First-principles data

Crystal	Symmetry	System	Functional	Remark	Change in cell volume [%]
Si7C	I-42m	at p = 2.5 GPa	r2SCAN	-	-2.023
GaHf2N	R3m	at p = 10 GPa	r2SCAN	-	-5.208
ZnSiN2	R-3m	at p = 6 GPa	PBEsol	-	-2.258
MgGeN2	I-42d	at p = 9 GPa	r2SCAN	-	-4.842
Cd2AsI	I-42d	at p = 3 GPa	HSE06	-	-7.835
XeF2	I4/mmm	at 6 GPa	HSE06+D3	-	-24.66
Al5P2AsN2	I-4m2	at 3 GPa	r2SCAN	-	-2.400
CO2	P4_2/mnm	at p = 6 GPa	HSE06+D3	-	-26.41
Ga2Ni2MgLa	P-3m1	at p = 3 GPa	r2SCAN	-	-3.124
Ba2SeH2	P-3m1	at p = 4 GPa	r2SCAN	-	-9.624
InRh2Fe	P4/mmm	at p = 12 GPa	r2SCAN	-	-5.488
Mg3BN3	P63/m	at 6 GPa	r2SCAN	-	-3.753
GaSb3STe5	R3m	at p = 1 GPa	r2SCAN+rVV10	-	-2.813
AlMoV4	P4/mmm	at p = 2 GPa	r2SCAN	-	-1.044
AlGa2PAs2	I-4m2	at p = 0.5 GPa	r2SCAN	-	-0.625
Sn3NO4F3	R3	at p = 10 GPa	HSE06	doubtful: two programs disagree under PBEsol	-28.16
ordered In0.5Ga0.5N	P-4m2	at p = 10 GPa	r2SCAN	-	-5.275
GaInAg2Te4	I-4	at p = 2 GPa	HSE06	-	-4.181
ZnMg2O3	P3m1	at p = 12 GPa	r2SCAN	-	-12.48
WSTe	R3m	at 4.5 GPa	r2SCAN+D3(BJ)	-	-6.940
BI3	P6_3/m	at p = 2 GPa	HSE06+D3	-	-22.50
ordered In0.4Al0.6As	I-4m2	at p = 3 GPa	HSE06	-	-3.947
TiHf3Se5Te3	P3m1	at p = 2 GPa	r2SCAN+rVV10	-	-5.340
AlGaPSb	P-4m2	at p = 1.5 GPa	r2SCAN	-	-2.070